| crystal | symmetry | method | result |
|---|---|---|---|
| Sr3LaCrTc3O12 | P1 | r2SCAN | largest atomic magnetic moment 2.27 μB; μ_0M_s 0.00 T; E(lowest non-FM order) − E(FM) -253 meV per magnetic atom |
| LaZrF7 | Cmcm | PBE0 | calculated band gap Eg 8.89 eV |
| RbMgPt4 | Cmmm | r2SCAN | enthalpy of formation -0.31 eV atom⁻¹ |
| Cs3AuSn2O3 | P-3m1 | DD-r2SCANH with spin-orbit coupling | energy by which the lowest direct gap exceeds the band gap with the DD-r2SCANH functional 0.00 eV |